Simulation summary

[HSE06] amorphous Hf33.33O66.67, Co_Hf (remark: this method missed its lab check; a learned potential made the glass; often inside a band): std. dev. over sites, vertical level vs. VBM, -2 → -3 = 0.19 eV
[HSE06] amorphous Ti33.33O66.67, Pd_Ti (remark: this method missed its lab check; a learned potential made the glass): std. dev. over sites, vertical level vs. VBM, -4 → -3 = 0.57 eV